First-principles data

alpha-lithium uranyl phosphate / DFT-r2SCAN / theoretical band gap 2.5 eV
PdCa₂Si in R3m / r2SCAN+rVV10 / colour CIELAB (L*) 76 / colour CIELAB (a*) 9 / colour CIELAB (b*) 15 / colour CIELAB (C*) 17
Cu₄CaP₂ in P4₂/mnm / DFT-r2SCAN / electrons per atom (filled shells, Cu 3d) 9.8 / band centre from the Fermi level (filled shells, Cu 3d) -3.49 eV / electrons per atom (filled shells, P 3p) 4.5 / band centre from the Fermi level (filled shells, P 3p) -4.09 eV
Ga₄PtNi in P4/mmm / DFT-r2SCAN / shear modulus 34.9 GPa / Young's modulus 96.1 GPa / Poisson ratio 0.38 / density 9.15 g/cm³ / hydrostatic bulk modulus 128 GPa / universal anisotropy index 0.34